Computed values

- Si3GeCSn (Cm): r2SCAN meta-GGA (remark: doubtful) density of electronic states g(E) within roughly 0.4 eV on either side of the Fermi level 0.121 states/eV per atom
- trigonal MoWN2 (P3m1, no. 156), (0001) biaxial strain, ε∥ = -2%: PW91 density of electronic states g(E) within roughly 0.4 eV on either side of the Fermi level 0.384 states/eV per atom
- hexagonal BaSi2 (P6/mmm, no. 191): DFT (PBEsol) density of electronic states g(E) within roughly 0.4 eV on either side of the Fermi level 0.526 states/eV per atom
- ZrNb3C4 (R-3m), Hf substituting for Zr, 1 in 4: r2SCAN meta-GGA density of electronic states g(E) within roughly 0.4 eV on either side of the Fermi level 0.320 states/eV per atom
- orthorhombic Mg3Au2AgY3 (Amm2, no. 38): r2SCAN+rVV10 density of electronic states g(E) within roughly 0.4 eV on either side of the Fermi level 0.778 states/eV per atom
- face-centered cubic Pt: DFT-LDA (remark: doubtful) density of electronic states g(E) within roughly 0.4 eV on either side of the Fermi level 1.565 states/eV per atom
- orthorhombic NiAs (Cmc21, no. 36): DFT (PBEsol) density of electronic states g(E) within roughly 0.4 eV on either side of the Fermi level 0.552 states/eV per atom
- HfTiSi4 (P2/c), Ta substituting for Ti, 1 in 4: DFT (PBE) density of electronic states g(E) within roughly 0.4 eV on either side of the Fermi level 0.290 states/eV per atom
- TaS2, neutral Ta vacancy in a sheet, cell size N_atoms = 36: DFT-LDA density of electronic states g(E) within roughly 0.4 eV on either side of the Fermi level 0.364 states/eV per atom
- Hf2ZrSe4Te2 (C2/m), Sb substituting for Se (next to 2 Hf and 1 Zr), 8.33% Sb: DFT-LDA density of electronic states g(E) within roughly 0.4 eV on either side of the Fermi level 0.296 states/eV per atom
- orthorhombic RuTaZr2O8 (Imm2, no. 44): DFT (PBE) (remark: doubtful) density of electronic states g(E) within roughly 0.4 eV on either side of the Fermi level 0.292 states/eV per atom, degree of spin polarisation around EF -74.42 %
- monoclinic Ti8Si7Ge (C2/m, no. 12), neutral Ti vacancy (site 1 of 3), cell size N_atoms = 32: DFT (PBEsol) density of electronic states g(E) within roughly 0.4 eV on either side of the Fermi level 0.637 states/eV per atom
- kotulskite (PdTe), neutral Pd vacancy, cell size N_atoms = 32: AM05 density of electronic states g(E) within roughly 0.4 eV on either side of the Fermi level 0.508 states/eV per atom
- trigonal Pt4SSe6Te (P3m1, no. 156), substitutional Bi on the Se site (site 3 of 6), on 1 of 24 sublattice sites: r2SCAN meta-GGA density of electronic states g(E) within roughly 0.4 eV on either side of the Fermi level 0.252 states/eV per atom
- 4Hb-TaSe2 (P63/mmc, no. 194), substitutional I on the Se site (site 1 of 2), on 1 of 24 sublattice sites: revTPSS density of electronic states g(E) within roughly 0.4 eV on either side of the Fermi level 0.543 states/eV per atom
- orthorhombic Nb2TaCN2 (Immm, no. 71), neutral C vacancy, cell size N_atoms = 30: DFT (PBEsol) density of electronic states g(E) within roughly 0.4 eV on either side of the Fermi level 0.409 states/eV per atom